{"formula": "hexagonal MnCoGe", "sg": "P63/mmc", "case": "+3% uniaxial strain along [11-20], other dimensions held", "xc": "r2SCAN meta-GGA", "average nearest-neighbor distance ⟨dNN⟩ [Å]": 2.462, "shortest Co–neighbor distance in the first coordination shell [Å]": 2.361, "maximum first-shell Co–neighbour separation r_max [Å]": 2.746}
{"formula": "LuF3", "sg": "Pm-3m", "case": "started as Pm-3m", "xc": "PET-OMat-S (machine-learned potential)", "V/N [Å³ per atom]": 19}
{"formula": "VNb3C2N2", "sg": "No. 123", "xc": "HSE06 hybrid DFT", "lowest zone-center optical phonon frequency (negative if imaginary) [cm⁻¹]": -130.4}
{"formula": "VW3CN3", "sg": "P-6m2", "xc": "WC", "average DOS within approximately ±0.2 eV of the Fermi level [states/eV per atom]": 0.435}
{"formula": "Ba3Ti2S6", "sg": "No. 139", "case": "(001) plane strained biaxially by -0.5%", "xc": "r2SCAN meta-GGA", "remark": "doubtful", "strain energy Es [meV atom⁻¹]": 0.509, "average in-plane stress (σxx + σyy)/2 (tensile > 0) [GPa]": -0.690}
{"formula": "InGaAlBAs4", "sg": "No. 82", "xc": "DFT (PBEsol)", "V/N [Å³ per atom]": 21}
{"formula": "Sr2Cu2InSi", "sg": "No. 99", "xc": "DFT (PBEsol)", "bulk modulus B0 [GPa]": 47}
{"formula": "CuInSn", "sg": "No. 216", "xc": "DFT (PBEsol)", "remark": "without LO-TO splitting", "highest phonon wavenumber at q = 0 (without LO–TO splitting) [cm⁻¹]": 148}
{"formula": "IrRh2Zn", "sg": "No. 65", "xc": "PBEsol+DMFT", "largest screened d-shell local moment in the paramagnetic phase [Bohr magnetons]": 0.086, "maximum instantaneous local moment of a d shell [Bohr magnetons]": 1.210, "quasiparticle mass enhancement factor m*/mb": 1.119}
{"formula": "CsLi2SeCl", "sg": "No. 107", "xc": "SCAN+rVV10", "E_form [eV/atom]": -1.7}
{"formula": "Sn3SiGe4", "sg": "No. 25", "case": "under 6 GPa pressure", "xc": "r2SCAN meta-GGA", "remark": "without LO-TO splitting", "highest phonon wavenumber at q = 0 (without LO–TO splitting) [cm⁻¹]": 384}
{"formula": "CaBePH", "sg": "No. 156", "xc": "r2SCAN meta-GGA", "unit-cell edge length a [Å]": 3.766, "unit cell dimension c [Å]": 4.410, "crystal density [g cm⁻³]": 2.485, "average nearest-neighbor distance ⟨dNN⟩ [Å]": 1.846}
{"formula": "In5As2Sb3", "sg": "No. 160", "case": "(11-20) plane strained biaxially by +0.75%", "xc": "PET-OMAD-S (machine-learned potential)", "lowest zone-center optical phonon frequency (negative if imaginary) [cm⁻¹]": 26.70}
{"formula": "InAlP2", "sg": "No. 115", "case": "(110) plane strained biaxially by +0.5%", "measured": "Al0.5In0.5P (alloy, F-43m): electron mobility 400 cm²/(V s) (1e+17 carriers per cm³, 300 K, n-type, Se-doped)", "xc": "PBEsol on HSE06 bands + SOC", "remark": "doubtful", "out-of-plane electron mobility at 300 K under in-plane strain [cm²/Vs]": 182.0}
{"formula": "Ba2La2O2S3", "sg": "No. 12", "xc": "DFT (PBEsol)", "remark": "doubtful: it relaxed to a cell whose proportions differ from the given one's by over 8%", "vt (polycrystal) [km s⁻¹]": 2.101, "Debye temperature (elastic) [K]": 238.0}
{"formula": "Cd4S3O", "sg": "No. 8", "xc": "DFT (PBEsol)", "arithmetic mean of the Voigt and Reuss shear moduli [GPa]": 15.82, "aggregate Young's modulus Y (VRH) [GPa]": 43.91, "maximum zone-centre vibrational frequency of the computational cell [cm⁻¹]": 388.1, "formation energy referenced to the P63mc phases of CdS and CdO [meV atom⁻¹]": 48.19, "Poisson's ratio (Voigt–Reuss–Hill average)": 0.387, "isotropic aggregate VP [km s⁻¹]": 4.065}
{"formula": "KLiSe", "sg": "No. 187", "case": "at the lattice parameters of KLiS", "xc": "GW (G0W0 from HSE06)", "theoretical lowest direct band-gap energy E_dir [eV]": 4.530}
{"formula": "CaSn2", "sg": "No. 164", "case": "uniaxial strain ε = +1.5% along [11-20]", "xc": "PET-OMat-S (machine-learned potential)", "strain energy Es [meV atom⁻¹]": 0.819, "uniaxial stress σ (positive in tension) [GPa]": 0.552}
{"formula": "Sc2HfInC", "sg": "P4/mmm", "case": "+1.5% uniaxial strain along [110], other dimensions held", "xc": "HISS+SOC", "theoretical bandgap [eV]": 0.0}
{"formula": "CdPb2S3", "sg": "No. 71", "case": "(001) plane strained biaxially by -1.6%", "xc": "SevenNet-l3i5 (machine-learned potential)", "strain energy Es [meV atom⁻¹]": 4.011, "average in-plane stress (σxx + σyy)/2 (tensile > 0) [GPa]": -1.632}
{"formula": "K2BeGeTe4", "sg": "I-4", "case": "+2% biaxial strain in the (001) plane", "xc": "PET-OMat-S (machine-learned potential)", "V/N [Å³ per atom]": 35}
{"formula": "BaSrAu4", "sg": "No. 12", "xc": "AM05", "average DOS within approximately ±0.4 eV of the Fermi level [states/eV per atom]": 0.368}
{"formula": "AlTaO4", "sg": "No. 65", "xc": "HISS", "remark": "without LO-TO splitting", "highest phonon wavenumber at q = 0 (without LO–TO splitting) [cm⁻¹]": 894}
{"formula": "MnReGa2Si2", "sg": "Imma", "xc": "SOGGA11", "mh* (harmonic average over directions) [m0]": 1.083, "formation energy referenced to the P4/nmm phases of ReGaSi and MnGaSi [meV atom⁻¹]": 11.93}